First-principles data

PET-OMat-S (machine-learned potential) run on MgZn2S3 [No. 9] finished: formation energy = -1.01 eV/atom
PBE+D3(BJ) run on MgSnZn2O4 [No. 12], under 4 GPa pressure finished: calculated minimum direct energy gap = 1.463 eV